Simulation summary

Calculations on Sc on Zr's site next to Y on Zr's site in monoclinic ZrO2 (space group P21/c) (charge -1, spin 1/2, about C1 symmetry, nucleus: Zr with 7 O at 2.06 to 2.19 Å, 2.18 Å from the atom with the most spin) with r2SCAN on HSE06 geometries (remark: this charge is never the stable one) yield a quadrupole coupling eQVzz/h of ⁹¹Zr of -24.3 MHz and a net spin on the atom (in its Voronoi cell) of -0.016 electrons.
Calculations on W on Hf's site next to a vacancy of O in HfZrO4 (space group Pc) (polar orthorhombic phase, Hf and Zr in alternate (001) planes, charge +1, spin 1/2, on the O site with 2 Hf and 2 Zr at a mean 2.19 Å, about C1 symmetry, nucleus: Zr with 6 O at 2.06 to 2.23 Å, 3.41 Å from the atom with the most spin) with DD-PBE0 on HSE06 geometries (remark: not checked against measurements) yield a quadrupole coupling eQVzz/h of ⁹¹Zr of -49.5 MHz.
Calculations on the zirconium-titanium pair (Zr_Hf–Ti_Hf) in ferroelectric orthorhombic HfO2 (charge -1, spin 1/2, about C1 symmetry, nucleus: Zr with 7 O at 2.04 to 2.30 Å, part of the defect, 3.73 Å from the atom with the most spin) with HSE (remark: not checked against measurements; the electron may be partly the host's own) yield a quadrupole coupling eQVzz/h of ⁹¹Zr of -22.3 MHz and a field-gradient asymmetry η of 0.88.